Simulation summary

When BaSrH2Br4 (P1) (P1 order with 58% unlike pairs) is calculated with LDA, the calculated band gap is 4.59 eV.
When Li2CaAg2As2 (R-3m) (-0.75% uniaxial strain along [0001]) is calculated with mBEEF, the volume is 18.6 Å³/atom.
We ran r2SCAN on ordered CuAlSi<sub>0.5</sub>Ge<sub>0.5</sub>Se<sub>4</sub> (C2) and found that its energy of formation is -0.61 eV/atom.
When Cd<sub>2</sub>BaTl<sub>2</sub>Se<sub>4</sub> (C2/m) is calculated with PBEsol, the volume is 30.4 Å³/atom.
When fcc argon (P = 2 GPa) is calculated with HSE06+D3, the calculated band gap is 10.60 eV. When Ar (fcc, Fm-3m) at ambient pressure is measured, the band gap is 14.15 eV.
When Al<sub>2</sub>CoIr<sub>2</sub>ReTi<sub>2</sub> (P-4m2) is calculated with LDA (VWN), the density of states within about 0.2 eV of the Fermi level is 0.310 states/eV per atom and the largest spin moment on one atom is 0.000 μB.
We ran r2SCAN on PtRh<sub>5</sub>TaTi (Pmm2) and found that its density is 13.58 g/cm³, its mean distance to the nearest neighbour is 2.708 Å, its lattice constant a is 3.836 Å, its lattice constant b is 3.868 Å, its lattice constant c is 7.735 Å and its mean distance from the Rh site to its 12 nearest neighbours is 2.725 Å.
We ran rVV10 on carbon disulfide (CS<sub>2</sub>) (Cmce) (P = 1 GPa) and found that its lowest optical phonon at the zone centre (negative if imaginary) is 48.24 cm⁻¹.
We ran vdW-DF3-opt2 on Pb<sub>6</sub>STe<sub>5</sub> (C2/m) (remark: doubtful) and found that its hole mass (harmonic mean over directions) is 0.173 m_e.
When HgCu<sub>2</sub>GeSe<sub>3</sub>Te (Cm) is calculated with SCAN+rVV10 (remark: doubtful: it includes the strain energy of another functional's geometry), the energy of formation is -0.20 eV/atom.
We ran PET-OMat-S (machine-learned potential) on TlBiSeTe (P-6m2) and found that its bulk modulus is 31 GPa.
We ran HSE06 on Mo<sub>2</sub>Cu<sub>2</sub>O<sub>7</sub> (P-1) and found that its bulk modulus is 64 GPa.
We ran vdW-DF-cx on SnCdSSe (P6<sub>3</sub>mc) and found that its hole mass (harmonic mean over directions) is 0.656 m_e.
We ran BEEF-vdW on Al<sub>8</sub>Co (I4/mmm) and found that its volume is 15.2 Å³/atom.
We ran OFR2 on PbGe<sub>2</sub>F<sub>6</sub> (C2/m) (remark: doubtful: it includes the strain energy of another functional's geometry) and found that its energy of formation is -2.11 eV/atom.
When Al<sub>5</sub>Ag<sub>4</sub>Ni (P3m1) (ε<sub>biax</sub> = -3% in the (0001) plane) is calculated with TPSS, the calculated band gap is 0.00 eV.